We ran optB86b-vdW on a bilayer of HfSSe (Se-Hf-S from the bottom) on HfSSe (S-Hf-Se from the bottom) in AbC AcB stacking (site letters run upward through the stack, cations lowercase and anions uppercase) (remark: not checked against measurements; sensitive to the choice of valence shells) and found that its interlayer spacing between the facing atomic planes is 3.123 Å.
When the band of the Hf-O stretch of O bonded to Hf and Si (mixed with the motion of the slab's own bonds; one mode per cell) at the reacting site after the step O-H* + HfCl4 → O-HfCl3* + HCl on Si(111), with one OH on each top Si atom (1.2 nm² cell) is calculated with DFT-PBEsol (remark: not checked against measurements; an idealized termination; the product may have lower forms; rough, from few k-points), the infrared intensity (per cell, summed over both in-plane directions) is 87 km/mol.
When an anatase TiO<sub>2</sub>/SiO<sub>2</sub> (100) superlattice (3 and 1 cation planes in turn, stress-free, space group Pmma) is calculated with DD-PBE0 on r2SCAN+rVV10 geometries (remark: not checked against measurements), the calculated band gap is 3.4 eV.
We ran r2SCAN+rVV10 on the etch step (*Ge)2(*SiH)Ge• + CHF3(g) → (*Ge)2(*SiH)GeF + CHF2(g) (the dangling bond taking F from CHF3) on Si0.5Ge0.5(100)-(2×1), with one H on each dimer atom (1.22 nm² cell) (remark: one random arrangement of the alloy) and found that its zero-point correction to the activation barrier (from the adsorbed state) is -0.09 eV, its zero-point correction to the transition-state energy (relative to the separated reactants) is -0.08 eV, its zero-point correction to the adsorption energy before reaction is 0.01 eV and its zero-point correction to the reaction energy (from the separated reactants to the separated products) is -0.11 eV.
When W diffusion along the Σ3 (112)[1-10] symmetric tilt grain boundary in bcc Mo is calculated with DFT-r2SCAN (remark: this method missed its lab check), the energy of the substitutional W above the most stable state of W there is 0.00 eV and the energy of the pair of substitutional W and a vacancy on Mo sites above the most stable state of W there is 2.69 eV.
We ran r2SCAN on HSE06 geometries on a missing B atom next to antisite N on the B sublattice in h-BN (at the measured lattice, charge +1, spin 1, about C2v symmetry, nucleus: B with 3 N at 1.43 to 1.47 Å, 2.51 Å from the atom with the most spin, mean of 2 alike) (remark: in a test radical the isotropic part was over 25% off the all-electron value) and found that its isotropic ¹¹B hyperfine coupling a is -1.17 MHz and its axial ¹¹B hyperfine coupling b (A∥ = a + 2b) is -0.55 MHz.
When an O atom (bonded to 1 In and 2 Ga; 3.00 Å from the defect) at interstitial H (charge +1; as a hydroxyl; nearest metals In at 2.6 Å, In at 2.8 Å, In at 2.8 Å, Ga at 3.3 Å and In at 3.6 Å) in amorphous oxide of In and Ga in the atomic ratio 2:1 is calculated with DFT-r2SCAN (remark: such values missed their lab check; a learned potential made the glass), the quadrupole coupling C_Q of ¹⁷O is 4.97 MHz and the field-gradient asymmetry η is 0.84.
When an extra Ag atom in amorphous SiO2 of ordinary density, built by bond switching (mean over cells' lowest sites) is calculated with DD-PBE0 on r2SCAN geometries (remark: not checked against measurements; the glass is a bond-switching model), the transition level above valence band (+2/+1) is 0.35 eV, the transition level above valence band (+1/0) is 7.01 eV and the transition level above valence band (0/-1) is 8.00 eV.
We ran DFT-r2SCAN on La migration by the vacancy mechanism in TaSi2 (P6222) (on Si's site, paired with a vacancy of Si) (remark: not checked against measurements) and found that its solute-vacancy binding energy (positive if they attract) is 3.07 eV.
We ran DFT-PBEsol on randomly placed Ru atoms on Rh sites in Rh (Fm-3m) (5.8 per 100 lattice sites) and found that its density is 12.7 g/cm³ and its volume change from the perfect crystal with as many sites (uncertain by 0.5 points or more) is -0.1 %.
We ran LAK on r2SCAN geometries on an In atom (bonded to 6 O; to 5 O without the defect; 2.96 Å from the defect) at interstitial H (charge -1; as a hydroxyl; nearest metals Ga at 2.3 Å, Ga at 2.5 Å, Ga at 2.5 Å, Ga at 2.6 Å and In at 3.0 Å) in amorphous In-Ga oxide (In:Ga = 1:2) (remark: such values missed their lab check, which had only other elements; a learned potential made the glass; metals trap two of the electrons, and in HSE06 such forms are almost never as stable as charge +1; includes a lasting rearrangement of the glass) and found that its quadrupole coupling C_Q of ¹¹⁵In is -308 MHz.
We ran DFT-HSE06 on Ta_W in free-standing monolayer 2H-WS<sub>2</sub> under 4% biaxial tensile strain (remark: such values missed their lab check) and found that its transition level above valence band (0/-1) is 0.55 eV, its transition level below conduction band (0/-1) is 0.83 eV and its transition level relative to the vacuum level (0/-1) is -5.34 eV.
When a H interstitial defect next to a P-for-Si substitution in HfSiO<sub>4</sub> (I4<sub>1</sub>/amd) (charge -1, spin 1/2, about C1 symmetry, nucleus: Hf with 8 O at 2.09 to 2.33 Å, 3.76 Å from the atom with the most spin) is calculated with DFT-HSE06 (remark: this charge is never the stable one; the isotropic part lacks core polarization), the isotropic ¹⁷⁷Hf hyperfine coupling a is 13.5 MHz and the axial ¹⁷⁷Hf hyperfine coupling b (A∥ = a + 2b) is 1.49 MHz.
When Si-Ge bond oxidation in an aqueous medium with HO<sub>2</sub>⁻ as the oxidant (SiGe represented by a SiH<sub>2</sub>F-GeH<sub>3</sub> cluster) (with 3 extra water molecules treated explicitly, 1 mol L⁻¹ etchant, oxidation via a multistep mechanism) is calculated with DLPNO-CCSD(T)/CBS//B3LYP-D4 plus ωB97M-V/SMD solvation (remark: this method missed its lab check; the change with temperature is unreliable; ωB97M-V's barriers for Ge and SiGe are far above those from measured etch rates), the log10 of the Eyring rate per bond in s⁻¹ (80 °C, 1 mol/L of etchant) is 9.3.
We ran RPBE on rescaled r2SCAN geometries on cleavage along a (111) plane doped with Ru at Cu sites in Cu (Fm-3m) (6.03 Ru atoms/nm² (1 per 3 primitive surface cells), charge-neutral supercell, cleaved between atomic layers 2.06 Å apart) (remark: not checked against measurements; may be of another magnetic state) and found that its relaxed work of separation (both faces together) is 2.45 J/m².
We ran r2SCAN+rVV10 on rev-vdW-DF2 geometries on an ordered monolayer of the amine C10H6F17N (R-NH2 → RNH2*, R = 1H,1H,2H,2H-perfluorodecyl) on uncoated wurtzite-phase ZnO (10-10) (2.39 molecules/nm², 2 per cell) (remark: not checked against measurements) and found that its reaction energy per molecule (from the uncoated surface and the gas, negative if favourable) is -2.48 eV.